Computed values

SiMe3(NHSiMe3) adsorbed on bare TiN(111), ending in Ti, molecularly adsorbed at 0.68 per nm² | rev-vdW-DF2 (remark: at best metastable, as a reacted form is lower in r2SCAN+rVV10) | shortest bond length between an N atom of the adsorbate and an Ti atom of the surface 2.41 angstrom